Q: What does r2SCAN give for Mn incorporated on the Cd sublattice (Mn_Cd) in zinc-blende CdS?
A: The d_min(Mn–S), q = 0 is 2.44 Å and the Mn displacement from the ideal lattice site, charge state 0 is 0.02 Å.